First-principles data

Crystal; Space group; Functional; Long-wavelength refractive index; Electronic dielectric constant; n(589 nm); Birefringence in the long-wavelength limit; Birefringence at 589 nm; Threshold energy for direct absorption of 1 per micrometer [eV]
ordered Cs1.5K0.5TcO4; C2/m; r2SCAN shifted to the HSE06 gap; 1.84; 3.40; 1.59; 0.026; 0.324; 1.65